Relaxed structures from a DFT study of Se on O's site in HfZrO4 (P-1)

They can include metastable forms and reference structures, such as a clean host or a free molecule. Learned potentials proposed many of the starting structures, and made any amorphous part.

A periodic cell (Hf12O47SeZr12), relaxed in r2SCAN with forces of up to 0.28 eV/Å left:
72
Lattice="-6.0065 5.1987 -5.2178 -6.0416 -5.2094 -5.2139 -3.3502 0.0228 10.493" pbc="T T T"
O -8.473 -0.816 -7.006
Zr -10.269 0.171 -6.662
Hf -7.393 -2.41 -6.324
Hf -7.35 2.822 -6.287
O -9.087 1.738 -6.053
O -10.909 -1.279 -5.273
O -6.386 -3.847 -5.116
O -11.391 1.264 -5.053
O -6.235 1.322 -5.081
O -8.113 -1.73 -4.387
O -8.11 3.479 -4.396
Hf -9.814 -2.817 -4.091
Hf -9.837 2.421 -4.125
Zr -6.971 -0.143 -3.681
Zr -12.033 -0.231 -3.633
O -8.687 0.9 -3.406
O -10.438 -1.354 -2.667
O -5.383 -1.295 -2.704
O -5.354 3.754 -2.63
O -5.834 1.335 -2.463
O -5.842 -3.8 -2.435
O -10.979 1.368 -2.445
O -2.516 -0.871 -1.787
O -12.71 -0.832 -1.661
O -7.647 -0.846 -1.745
O -7.604 4.346 -1.747
Zr -9.376 0.242 -1.476
Zr -4.245 0.218 -1.501
Zr -14.462 0.258 -1.398
Hf -6.489 -2.379 -1.044
Hf -6.451 2.799 -1.042
O -8.179 -3.468 -0.763
O -8.182 1.77 -0.788
O -3.092 1.789 -0.834
O -9.92 -1.3 -0.059
O -4.903 -1.271 -0.097
O -10.461 1.26 0.151
O -5.362 1.28 0.152
O -7.175 -1.788 0.905
O -7.172 3.43 0.88
O -12.102 -2.007 0.981
Hf -8.924 2.424 1.12
Hf -8.888 -2.892 1.156
Se -13.187 0.445 1.215
Zr -0.847 -0.198 1.542
Zr -10.871 -0.31 1.565
Zr -6.028 -0.197 1.554
O -7.797 -4.436 1.82
O -7.795 0.844 1.803
O -2.609 0.873 1.809
O -4.447 -1.353 2.526
O -9.456 -1.423 2.6
O -9.557 3.844 2.564
O -10.108 -3.873 2.764
O -10.055 1.346 2.777
O -4.91 1.375 2.755
O -6.656 -0.709 3.534
Zr -3.334 0.207 3.732
Zr -8.434 0.293 3.773
O -7.489 -3.15 4.181
Hf -5.628 -2.369 4.157
Hf -5.515 2.803 4.21
O -7.3 1.847 4.438
O -9.216 -1.151 5.149
O -4.017 -1.295 5.16
O -9.167 3.938 5.171
O -4.423 1.233 5.354
O -6.356 -1.763 6.086
Hf -8.211 -2.534 6.277
Hf -7.977 2.415 6.39
Zr -5.122 -0.215 6.792
O -6.922 0.804 7.029

A periodic cell (Hf12O47SeZr12, charge +2), relaxed in r2SCAN with forces of up to 0.72 eV/Å left:
72
Lattice="-6.0065 5.1987 -5.2178 -6.0416 -5.2094 -5.2139 -3.3502 0.0228 10.493" pbc="T T T"
O -8.493 -0.752 -7.073
Zr -10.296 0.157 -6.621
Hf -7.412 -2.393 -6.309
Hf -7.407 2.797 -6.296
O -9.129 1.745 -6.075
O -10.909 -1.266 -5.272
O -6.363 -3.878 -5.131
O -11.407 1.274 -5.051
O -6.273 1.272 -5.091
O -8.131 -1.707 -4.421
O -8.138 3.459 -4.395
Hf -9.835 -2.803 -4.087
Hf -4.871 -2.615 -4.125
Hf -9.856 2.417 -4.104
Hf -4.72 2.364 -4.094
Zr -6.986 -0.163 -3.674
Zr -12.041 -0.222 -3.62
O -8.702 0.894 -3.402
O -10.46 -1.341 -2.653
O -5.39 -1.275 -2.678
O -5.279 3.889 -2.711
O -5.673 -3.807 -2.498
O -5.843 1.397 -2.477
O -10.985 1.372 -2.398
O -12.851 -1.014 -1.831
O -7.663 -0.874 -1.758
O -7.597 4.353 -1.804
O -2.506 -0.823 -1.749
Zr -14.614 0.132 -1.512
Zr -9.351 0.246 -1.466
Zr -4.251 0.241 -1.479
Hf -6.454 2.837 -1.066
Hf -6.465 -2.366 -1.036
O -8.148 -3.488 -0.751
O -8.141 1.767 -0.778
O -3.103 1.823 -0.832
O -4.905 -1.264 -0.078
O -9.984 -1.282 -0.038
O -10.369 1.314 0.192
O -5.368 1.296 0.164
Se -12.997 0.29 0.562
O -7.197 3.523 0.793
O -7.206 -1.733 0.857
O -12.319 -1.768 1.005
Hf -8.898 -2.869 1.135
Hf -8.859 2.441 1.131
Zr -0.911 -0.217 1.496
Zr -10.788 -0.231 1.624
Zr -6.024 -0.205 1.564
O -2.609 0.909 1.812
O -7.759 -4.318 1.907
O -7.759 0.882 1.87
O -4.435 -1.341 2.543
O -9.595 3.851 2.541
O -9.447 -1.423 2.615
O -10.133 -3.853 2.758
O -10.031 1.354 2.803
O -4.921 1.373 2.776
O -6.708 -0.854 3.545
Zr -3.326 0.238 3.734
Zr -8.411 0.273 3.824
Hf -5.508 -2.342 4.208
Hf -5.535 2.811 4.189
O -7.322 -3.386 4.538
O -7.253 1.761 4.526
O -9.166 -1.226 5.196
O -4.013 -1.245 5.163
O -9.225 3.875 5.157
O -4.46 1.294 5.372
O -6.328 -1.837 6.198
Zr -5.182 -0.193 6.791
O -6.927 0.841 7.053

A periodic cell (Hf12O47SeZr12, charge +4), relaxed in r2SCAN with forces of up to 0.30 eV/Å left:
72
Lattice="-6.0065 5.1987 -5.2178 -6.0416 -5.2094 -5.2139 -3.3502 0.0228 10.493" pbc="T T T"
O -8.611 -0.802 -7.163
Zr -10.391 0.061 -6.61
Hf -7.502 -2.398 -6.379
O -9.024 1.711 -6.18
O -10.971 -1.322 -5.27
O -6.431 -3.936 -5.179
O -11.35 1.267 -5.091
O -6.168 1.294 -5.05
O -8.183 -1.714 -4.491
O -8.099 3.461 -4.513
Hf -5.08 -2.712 -4.282
Hf -9.85 -2.854 -4.086
Hf -9.847 2.441 -4.128
Zr -7.024 -0.181 -3.72
Zr -12.058 -0.229 -3.631
O -8.694 0.921 -3.447
O -5.452 -1.318 -2.765
O -10.479 -1.364 -2.694
O -5.284 3.851 -2.679
O -5.717 -3.92 -2.579
O -5.855 1.364 -2.477
O -10.971 1.347 -2.428
O -2.712 -1.143 -1.927
O -12.806 -0.928 -1.774
O -7.699 -0.906 -1.831
O -7.646 4.264 -1.834
Zr -9.373 0.215 -1.497
Zr -4.377 0.261 -1.512
Zr -14.479 0.225 -1.434
Hf -6.491 -2.388 -1.096
Hf -6.522 2.782 -1.039
O -8.109 -3.559 -0.756
O -3.098 1.691 -0.812
O -8.21 1.715 -0.732
O -9.966 -1.292 -0.093
O -4.899 -1.291 -0.139
O -5.396 1.272 0.145
O -10.513 1.283 0.244
O -7.207 -1.712 0.756
O -12.318 -1.624 0.837
O -7.263 3.528 0.816
Hf -8.852 -2.833 1.096
Hf -8.886 2.383 1.174
Zr -10.924 -0.311 1.534
Zr -0.926 -0.254 1.525
Zr -6.006 -0.239 1.538
O -2.598 0.892 1.829
O -7.671 0.892 1.869
O -7.705 -4.234 1.966
Se -12.303 2.521 2.447
O -9.55 -1.423 2.519
O -4.417 -1.375 2.515
O -9.586 3.864 2.608
O -10.102 -3.883 2.766
O -4.913 1.331 2.767
O -9.879 1.261 2.852
O -6.761 -1.029 3.435
Zr -3.34 0.199 3.721
Zr -8.344 0.215 3.784
Hf -5.556 -2.446 4.19
Hf -5.535 2.835 4.152
Hf -10.445 2.747 4.298
O -7.199 1.712 4.537
O -7.24 -3.625 4.8
O -9.268 -1.243 5.083
O -4.079 -1.286 5.173
O -9.045 3.955 5.221
O -4.413 1.313 5.354
O -6.475 -1.605 6.071
Hf -7.936 2.427 6.411
Zr -5.042 -0.07 6.742
O -6.797 0.933 7.142

A periodic cell (Hf12O47SeZr12, charge -2), relaxed in r2SCAN with forces of up to 0.10 eV/Å left:
72
Lattice="-6.0065 5.1987 -5.2178 -6.0416 -5.2094 -5.2139 -3.3502 0.0228 10.493" pbc="T T T"
O -8.599 -0.933 -7.109
Zr -10.278 0.238 -6.774
Hf -7.427 -2.412 -6.365
Hf -7.367 2.759 -6.268
O -8.923 1.516 -5.705
O -10.942 -1.272 -5.285
O -6.445 -3.917 -5.194
O -11.406 1.304 -5.089
O -6.197 1.27 -5.032
O -8.158 -1.703 -4.409
O -8.091 3.477 -4.386
Hf -9.832 -2.818 -4.094
Hf -9.802 2.363 -4.075
Zr -12.039 -0.214 -3.666
Zr -6.976 -0.18 -3.69
O -8.625 0.939 -3.247
O -5.408 -1.295 -2.756
O -10.468 -1.348 -2.685
O -5.326 3.798 -2.672
O -5.933 -3.805 -2.501
O -5.841 1.355 -2.451
O -10.983 1.358 -2.446
O -7.67 -0.894 -1.766
O -7.616 4.319 -1.756
O -12.769 -0.883 -1.738
O -2.491 -0.803 -1.71
Zr -4.245 0.238 -1.496
Zr -14.53 0.2 -1.441
Zr -9.366 0.223 -1.438
Hf -6.474 -2.384 -1.081
Hf -6.448 2.819 -1.04
O -8.184 -3.498 -0.773
O -3.1 1.78 -0.774
O -8.136 1.728 -0.723
O -10.009 -1.351 -0.092
O -4.87 -1.305 -0.113
O -10.409 1.213 0.134
O -5.357 1.276 0.138
O -12.357 -1.736 0.807
O -7.237 -1.736 0.775
O -7.205 3.476 0.867
Hf -8.934 -2.863 1.114
Hf -8.894 2.364 1.174
Zr -6.001 -0.254 1.493
Zr -0.818 -0.205 1.518
Zr -11.086 -0.316 1.56
O -7.652 0.884 1.826
O -2.615 0.893 1.827
O -7.758 -4.327 1.855
Se -12.214 1.884 2.156
O -9.544 -1.398 2.529
O -4.412 -1.346 2.546
O -9.542 3.864 2.553
O -10.1 -3.851 2.738
O -4.925 1.348 2.756
O -9.786 1.311 2.882
O -6.773 -1.006 3.255
Zr -3.335 0.2 3.726
Zr -8.359 0.182 3.797
Hf -5.624 -2.355 4.192
Hf -5.553 2.81 4.164
O -7.355 -3.418 4.451
O -7.215 1.69 4.506
O -9.287 -1.243 5.096
O -4.05 -1.341 5.179
O -9.112 3.895 5.158
O -4.454 1.231 5.365
O -6.647 -1.232 5.723
Hf -8.282 -2.719 6.23
Hf -8.029 2.402 6.389
Zr -5.193 -0.258 6.791
O -6.826 0.996 7.174

A periodic cell (Hf12O47SeZr12, charge -1, atomic moments summing to 0.7 μB), relaxed in r2SCAN with forces of up to 0.34 eV/Å left:
72
Lattice="-6.0065 5.1987 -5.2178 -6.0416 -5.2094 -5.2139 -3.3502 0.0228 10.493" pbc="T T T"
O -8.582 -0.951 -7.094
Zr -10.262 0.221 -6.704
Hf -7.432 -2.419 -6.355
Hf -7.372 2.749 -6.281
O -8.915 1.499 -5.69
O -10.934 -1.289 -5.281
O -6.373 -3.924 -5.151
O -11.407 1.292 -5.093
O -6.192 1.297 -5.032
O -8.15 -1.709 -4.4
O -8.116 3.481 -4.4
Hf -4.938 -2.66 -4.268
Hf -9.837 -2.82 -4.086
Hf -9.825 2.365 -4.072
Zr -12.044 -0.225 -3.664
Zr -6.993 -0.151 -3.694
O -8.631 0.956 -3.237
O -5.414 -1.277 -2.761
O -10.469 -1.346 -2.681
O -5.319 3.854 -2.705
O -5.861 -3.832 -2.542
O -5.833 1.378 -2.455
O -10.99 1.356 -2.444
O -12.793 -0.904 -1.768
O -7.668 -0.896 -1.774
O -7.632 4.306 -1.774
O -2.504 -0.827 -1.733
Zr -14.539 0.198 -1.475
Zr -4.244 0.241 -1.497
Zr -9.363 0.225 -1.433
Hf -6.479 -2.394 -1.1
Hf -6.451 2.821 -1.045
O -8.174 -3.514 -0.783
O -8.125 1.721 -0.719
O -3.074 1.749 -0.749
O -9.999 -1.357 -0.091
O -4.877 -1.315 -0.127
O -10.4 1.207 0.144
O -5.353 1.274 0.138
O -12.374 -1.665 0.797
O -7.23 -1.741 0.756
O -7.213 3.486 0.848
Hf -8.922 -2.863 1.106
Hf -8.89 2.362 1.17
Zr -6.005 -0.258 1.487
Zr -0.892 -0.227 1.521
Zr -11.033 -0.335 1.573
O -7.646 0.89 1.836
O -2.621 0.886 1.835
O -7.756 -4.324 1.856
Se -12.263 1.841 2.147
O -9.514 -1.412 2.538
O -4.417 -1.345 2.541
O -9.562 3.853 2.542
O -10.097 -3.86 2.751
O -4.923 1.349 2.764
O -9.794 1.302 2.879
O -6.782 -1.028 3.252
Zr -3.355 0.196 3.739
Zr -8.344 0.199 3.798
Hf -5.627 -2.368 4.191
Hf -5.551 2.824 4.165
O -7.343 -3.474 4.503
O -7.205 1.702 4.52
O -9.293 -1.219 5.092
O -4.068 -1.342 5.174
O -9.129 3.937 5.16
O -4.456 1.24 5.372
O -6.661 -1.227 5.724
Hf -8.023 2.426 6.389
Zr -5.199 -0.246 6.785
O -6.816 1.022 7.178

A periodic cell (Hf12O47SeZr12, charge +1, atomic moments summing to 0.8 μB), relaxed in r2SCAN with forces of up to 0.24 eV/Å left:
72
Lattice="-6.0065 5.1987 -5.2178 -6.0416 -5.2094 -5.2139 -3.3502 0.0228 10.493" pbc="T T T"
O -8.485 -0.786 -7.046
Zr -10.282 0.176 -6.647
Hf -7.409 -2.407 -6.326
Hf -7.367 2.807 -6.298
O -9.107 1.745 -6.076
O -10.91 -1.267 -5.283
O -6.397 -3.862 -5.12
O -11.398 1.266 -5.06
O -6.251 1.301 -5.093
O -8.124 -1.723 -4.407
O -8.122 3.464 -4.399
Hf -4.893 -2.582 -4.178
Hf -9.828 -2.811 -4.096
Hf -9.851 2.42 -4.12
Zr -6.982 -0.148 -3.685
Zr -12.034 -0.229 -3.627
O -8.698 0.897 -3.413
O -10.445 -1.353 -2.666
O -5.394 -1.278 -2.695
O -5.292 3.844 -2.691
O -5.758 -3.791 -2.474
O -5.831 1.383 -2.48
O -10.987 1.369 -2.434
O -7.654 -0.849 -1.752
O -2.508 -0.849 -1.766
O -7.591 4.351 -1.776
O -12.75 -0.885 -1.706
Zr -9.368 0.244 -1.479
Zr -4.249 0.223 -1.499
Zr -14.513 0.205 -1.435
Hf -6.451 2.817 -1.055
Hf -6.484 -2.373 -1.046
O -8.166 -3.482 -0.77
O -8.169 1.776 -0.792
O -3.106 1.808 -0.848
O -9.932 -1.3 -0.056
O -4.905 -1.269 -0.093
O -10.437 1.268 0.161
O -5.369 1.285 0.15
O -7.182 -1.78 0.887
O -7.173 3.451 0.856
O -12.15 -1.968 1.002
Se -13.127 0.371 0.98
Hf -8.891 -2.895 1.141
Hf -8.9 2.427 1.119
Zr -0.898 -0.208 1.511
Zr -10.807 -0.296 1.586
Zr -6.029 -0.202 1.556
O -7.785 -4.405 1.844
O -7.793 0.843 1.819
O -2.622 0.881 1.803
O -4.443 -1.351 2.531
O -9.44 -1.441 2.614
O -9.563 3.839 2.558
O -10.115 -3.877 2.761
O -10.051 1.341 2.778
O -4.919 1.371 2.76
O -6.67 -0.759 3.546
Zr -3.341 0.212 3.731
Zr -8.422 0.279 3.79
Hf -5.593 -2.371 4.183
Hf -5.52 2.802 4.205
O -7.451 -3.223 4.303
O -7.289 1.82 4.456
O -4.022 -1.286 5.163
O -9.202 -1.181 5.17
O -9.191 3.914 5.163
O -4.435 1.244 5.357
O -6.346 -1.833 6.152
Hf -8.001 2.391 6.384
Zr -5.147 -0.22 6.793
O -6.935 0.788 7.02

A periodic cell (Hf12O47SeZr12, charge +3, atomic moments summing to 0.8 μB), relaxed in r2SCAN with forces of up to 0.27 eV/Å left:
72
Lattice="-6.0065 5.1987 -5.2178 -6.0416 -5.2094 -5.2139 -3.3502 0.0228 10.493" pbc="T T T"
O -8.492 -0.759 -7.104
Zr -10.293 0.141 -6.603
Hf -7.42 -2.39 -6.305
Hf -7.424 2.8 -6.295
O -9.124 1.726 -6.062
O -10.916 -1.268 -5.26
O -6.339 -3.881 -5.143
O -11.416 1.268 -5.055
O -6.271 1.269 -5.088
O -8.139 -1.703 -4.432
O -8.139 3.458 -4.39
Hf -9.839 -2.808 -4.089
Hf -4.865 -2.595 -4.147
Hf -9.854 2.415 -4.103
Hf -4.767 2.352 -4.1
Zr -6.997 -0.167 -3.671
Zr -12.04 -0.193 -3.612
O -8.703 0.89 -3.393
O -5.391 -1.279 -2.689
O -5.263 3.886 -2.721
O -10.477 -1.35 -2.647
O -5.603 -3.825 -2.539
O -5.853 1.396 -2.475
O -10.98 1.371 -2.408
O -7.661 -0.874 -1.753
O -2.515 -0.825 -1.765
O -7.576 4.36 -1.782
O -12.814 -0.902 -1.705
Zr -9.348 0.244 -1.462
Zr -4.254 0.243 -1.482
Hf -6.458 -2.373 -1.044
Hf -6.455 2.827 -1.044
O -8.147 -3.486 -0.762
O -8.152 1.781 -0.769
O -3.103 1.818 -0.83
O -4.902 -1.268 -0.088
O -9.981 -1.287 -0.028
O -10.387 1.302 0.194
O -5.369 1.288 0.16
Se -12.99 0.149 0.532
O -7.192 -1.75 0.851
O -12.357 -1.678 0.947
O -7.174 3.496 0.864
Hf -8.89 -2.864 1.119
Hf -8.862 2.446 1.137
Zr -0.916 -0.223 1.506
Zr -6.023 -0.213 1.557
Zr -10.726 -0.213 1.66
O -2.597 0.912 1.815
O -7.786 -4.339 1.9
O -7.777 0.855 1.859
O -4.431 -1.342 2.541
O -9.6 3.863 2.538
O -9.428 -1.431 2.629
O -10.16 -3.84 2.743
O -10.018 1.37 2.813
O -4.918 1.364 2.764
O -6.702 -0.862 3.552
Zr -8.672 -5.038 3.696
Zr -3.319 0.229 3.733
Zr -8.382 0.28 3.827
Hf -5.502 -2.354 4.201
Hf -5.497 2.792 4.166
O -7.272 -3.474 4.541
O -7.248 1.791 4.513
O -9.242 3.879 5.149
O -9.161 -1.226 5.193
O -4.013 -1.248 5.166
O -4.469 1.304 5.361
O -6.331 -1.856 6.19
Zr -5.192 -0.192 6.776
O -6.922 0.875 7.04

A periodic cell (Hf12O47SeZr12, charge +5, atomic moments summing to 0.8 μB), relaxed in r2SCAN with forces of up to 0.27 eV/Å left:
72
Lattice="-6.0065 5.1987 -5.2178 -6.0416 -5.2094 -5.2139 -3.3502 0.0228 10.493" pbc="T T T"
O -8.504 -0.735 -7.165
Zr -10.292 0.131 -6.592
Hf -7.474 -2.344 -6.282
Hf -7.415 2.801 -6.277
O -9.098 1.731 -6.065
O -6.372 -3.839 -5.17
O -10.944 -1.263 -5.246
O -11.403 1.269 -5.073
O -6.253 1.326 -5.076
O -8.188 -1.651 -4.445
O -8.092 3.465 -4.396
Hf -4.893 -2.57 -4.175
Hf -9.854 -2.812 -4.079
Hf -9.827 2.434 -4.113
Hf -4.762 2.359 -4.069
Zr -12.025 -0.134 -3.655
Zr -7.001 -0.138 -3.661
O -8.711 0.905 -3.376
O -5.408 -1.286 -2.691
O -5.234 3.886 -2.712
O -5.523 -3.858 -2.605
O -10.585 -1.356 -2.624
O -5.855 1.4 -2.456
O -10.999 1.363 -2.43
O -7.682 -0.89 -1.763
O -2.495 -0.809 -1.773
O -7.551 4.346 -1.764
Zr -9.353 0.232 -1.466
Zr -4.256 0.235 -1.477
O -12.72 -0.69 -1.349
Hf -6.455 -2.363 -1.055
Hf -6.458 2.801 -1.011
O -8.119 -3.518 -0.757
O -3.13 1.833 -0.828
O -8.182 1.781 -0.739
O -4.893 -1.27 -0.095
O -9.949 -1.321 -0.016
O -10.46 1.249 0.184
O -5.377 1.285 0.173
Se -12.883 -0.012 0.264
O -7.168 -1.776 0.843
O -12.309 -1.691 0.907
O -7.17 3.483 0.973
Hf -8.862 -2.861 1.085
Hf -8.867 2.441 1.144
Zr -0.903 -0.203 1.537
Zr -6.024 -0.219 1.553
Zr -10.653 -0.239 1.707
O -7.809 0.808 1.846
O -2.572 0.931 1.828
O -7.81 -4.368 1.939
O -4.423 -1.357 2.54
O -9.61 3.878 2.541
O -10.254 -3.785 2.688
O -9.391 -1.438 2.652
O -4.896 1.323 2.756
O -10.007 1.381 2.821
Zr -8.887 -4.925 3.625
O -6.696 -0.858 3.573
Zr -3.297 0.182 3.725
Zr -8.357 0.302 3.843
Hf -5.51 -2.371 4.176
Hf -5.425 2.682 4.193
O -7.305 -3.572 4.543
O -7.252 1.869 4.467
O -4.031 -1.293 5.165
O -9.193 -1.184 5.2
O -9.153 3.992 5.173
O -4.446 1.26 5.338
O -6.352 -1.913 6.17
Zr -5.243 -0.236 6.742
O -6.951 0.844 7.001

A periodic cell (Hf12O47SeZr12), relaxed in r2SCAN with forces of up to 0.20 eV/Å left:
72
Lattice="-6.0065 5.1987 -5.2178 -6.0416 -5.2094 -5.2139 -3.3502 0.0228 10.493" pbc="T T T"
O -8.53 -0.849 -7.022
Zr -10.301 0.236 -6.733
Hf -7.332 -2.335 -6.336
Hf -7.364 2.817 -6.281
O -9.083 1.749 -6.015
O -10.929 -1.227 -5.298
O -6.275 -3.987 -5.197
O -11.404 1.31 -5.067
O -6.255 1.28 -5.085
O -8.097 -1.693 -4.395
O -8.09 3.43 -4.376
Hf -9.83 2.418 -4.113
Hf -9.81 -2.757 -4.048
Zr -12.061 -0.217 -3.673
Zr -6.984 -0.171 -3.72
O -8.665 0.906 -3.381
Se -5.022 -1.484 -2.664
O -10.468 -1.336 -2.671
O -5.318 3.831 -2.708
O -10.948 1.355 -2.486
O -5.96 -4.016 -2.433
O -5.799 1.374 -2.418
O -12.806 -0.914 -1.786
O -7.66 4.305 -1.779
O -7.658 -0.877 -1.744
O -2.396 -0.754 -1.688
Zr -14.565 0.142 -1.565
Zr -9.363 0.218 -1.474
Zr -4.157 0.407 -1.317
Hf -6.468 2.839 -1.054
Hf -6.572 -2.448 -0.923
O -8.287 -3.446 -0.777
O -8.172 1.739 -0.769
O -3.005 1.889 -0.739
O -10.045 -1.288 -0.069
O -4.911 -1.184 0.048
O -10.499 1.277 0.138
O -5.344 1.376 0.206
O -12.359 -1.719 0.848
O -7.204 3.461 0.839
O -7.255 -1.759 0.909
Hf -9.002 -2.827 1.14
Hf -8.933 2.399 1.106
Zr -0.899 -0.22 1.535
Zr -11.145 -0.22 1.553
Zr -6.032 -0.183 1.576
O -7.827 -4.389 1.744
O -12.923 0.807 1.791
O -7.772 0.889 1.828
O -2.651 0.875 1.788
O -9.582 -1.327 2.513
O -9.581 3.854 2.513
O -4.429 -1.345 2.554
O -10.081 -3.804 2.743
O -10.076 1.381 2.775
O -4.938 1.371 2.78
O -6.733 -0.843 3.468
Zr -8.479 0.248 3.748
Zr -3.366 0.21 3.737
Hf -5.517 -2.36 4.11
O -7.248 -3.507 4.24
Hf -5.581 2.821 4.187
O -7.281 1.727 4.496
O -9.14 -1.267 5.07
O -3.971 -1.273 5.131
O -9.113 3.918 5.156
O -4.525 1.264 5.381
Hf -7.952 -3.029 6.046
O -6.275 -1.778 5.972
Hf -8.033 2.409 6.39
Zr -5.198 -0.211 6.783
O -6.798 0.998 7.163

A periodic cell (Hf12O47SeZr12, charge +2), relaxed in r2SCAN with forces of up to 0.24 eV/Å left:
72
Lattice="-6.0065 5.1987 -5.2178 -6.0416 -5.2094 -5.2139 -3.3502 0.0228 10.493" pbc="T T T"
O -8.58 -0.885 -7.041
Zr -10.267 0.269 -6.772
Hf -7.37 -2.348 -6.32
Hf -7.303 2.723 -6.238
O -8.913 1.555 -5.85
O -6.286 -3.993 -5.261
O -10.938 -1.191 -5.319
O -11.376 1.344 -5.077
O -6.231 1.279 -5.084
O -8.126 -1.673 -4.426
O -8.122 3.528 -4.442
Hf -9.833 -2.744 -4.063
Hf -9.802 2.411 -4.088
Zr -12.055 -0.203 -3.676
Zr -6.985 -0.165 -3.712
O -8.59 0.931 -3.34
O -10.439 -1.316 -2.671
O -5.348 3.886 -2.721
O -5.963 -3.705 -2.585
O -10.887 1.342 -2.488
O -5.834 1.373 -2.445
Se -4.4 -2.045 -2.27
O -2.814 -1.088 -1.852
O -12.814 -0.921 -1.807
O -7.463 -0.85 -1.796
O -7.627 4.399 -1.79
Zr -14.567 0.138 -1.588
Zr -9.332 0.225 -1.451
Zr -4.32 0.451 -1.352
Hf -6.493 2.899 -1.051
Hf -6.588 -2.407 -0.822
O -8.178 1.764 -0.761
O -3.018 1.778 -0.756
O -8.272 -3.422 -0.741
O -10.017 -1.27 -0.061
O -4.946 -1.098 0.092
O -10.489 1.29 0.138
O -5.394 1.436 0.185
O -7.232 3.503 0.83
O -12.314 -1.775 0.861
O -7.288 -1.731 0.953
Hf -8.947 2.416 1.12
Hf -9.031 -2.822 1.169
Zr -0.915 -0.17 1.506
Zr -11.158 -0.211 1.551
Zr -6.037 -0.139 1.609
O -12.967 0.738 1.699
O -7.843 -4.379 1.751
O -7.787 0.912 1.846
O -2.649 0.925 1.802
O -9.591 -1.352 2.589
O -4.411 -1.34 2.563
O -9.727 3.873 2.558
O -10.17 -3.846 2.728
O -10.076 1.355 2.784
O -4.942 1.392 2.761
O -6.727 -0.839 3.472
Zr -3.361 0.245 3.725
Zr -8.454 0.234 3.759
Hf -5.488 -2.362 4.099
O -7.226 -3.523 4.214
Hf -5.576 2.837 4.172
O -7.285 1.747 4.481
O -3.969 -1.251 5.137
O -9.117 3.909 5.144
O -9.123 -1.285 5.216
O -4.532 1.277 5.348
O -6.307 -1.733 5.907
Hf -7.973 -2.967 5.956
Hf -8.012 2.443 6.372
Zr -5.207 -0.184 6.69
O -6.915 0.884 7.133

A periodic cell (Hf12O47SeZr12, charge +4), relaxed in r2SCAN with forces of up to 0.32 eV/Å left:
72
Lattice="-6.0065 5.1987 -5.2178 -6.0416 -5.2094 -5.2139 -3.3502 0.0228 10.493" pbc="T T T"
O -8.5 -0.825 -6.974
Zr -10.224 0.223 -6.735
Hf -7.378 -2.41 -6.33
O -9.072 1.726 -5.985
O -10.931 -1.275 -5.292
O -6.311 -3.994 -5.155
O -6.299 1.275 -5.17
O -11.435 1.232 -5.086
O -8.233 3.635 -4.525
O -8.162 -1.779 -4.424
Hf -9.927 -2.682 -4.073
Hf -9.928 2.308 -4.092
Zr -7.113 -0.205 -3.861
Zr -12.113 -0.223 -3.647
O -8.695 0.891 -3.399
O -10.473 -1.31 -2.654
O -5.315 3.854 -2.703
O -5.873 1.377 -2.628
O -5.796 -3.615 -2.542
Se -4.733 -0.005 -2.503
O -10.961 1.335 -2.455
O -7.407 -0.887 -1.896
O -2.49 -0.909 -1.852
O -7.611 4.337 -1.795
O -12.805 -0.884 -1.749
Zr -14.541 0.182 -1.518
Zr -9.351 0.206 -1.456
Hf -6.434 2.81 -1.014
Hf -6.611 -2.486 -0.936
O -3.062 1.817 -0.86
O -8.293 -3.49 -0.808
O -8.116 1.683 -0.776
Zr -3.413 -0.044 -0.259
O -4.964 -1.394 -0.066
O -10.016 -1.291 -0.074
O -10.48 1.266 0.118
O -5.292 1.234 0.219
O -7.196 3.433 0.823
O -12.321 -1.789 0.88
O -7.308 -1.761 0.867
Hf -9.037 -2.829 1.146
Hf -8.921 2.359 1.104
Zr -11.142 -0.216 1.557
Zr -6.126 -0.219 1.564
Zr -0.805 -0.191 1.593
O -2.71 0.801 1.622
O -7.832 -4.348 1.806
O -12.928 0.804 1.802
O -7.799 0.853 1.844
O -4.465 -1.36 2.495
O -9.556 3.821 2.519
O -9.587 -1.375 2.565
O -10.145 -3.878 2.74
O -10.088 1.339 2.728
O -4.915 1.38 2.771
O -6.744 -0.858 3.504
Zr -3.411 0.176 3.708
Zr -8.485 0.207 3.761
Hf -5.571 -2.402 4.146
Hf -10.68 2.739 4.132
Hf -5.568 2.814 4.16
O -7.302 -3.494 4.409
O -7.335 1.805 4.402
O -4.004 -1.3 5.12
O -9.151 -1.301 5.223
O -9.181 3.92 5.176
O -4.534 1.243 5.359
O -6.341 -1.767 6.085
Hf -8.001 -2.897 6.19
Hf -8.048 2.532 6.232
Zr -5.066 -0.258 6.723
O -6.972 0.797 6.878
